Simulation summary

- monoclinic CdS6I2 (C2/m, monoclinic): r²SCAN+rVV10 calculated band gap 2.0 eV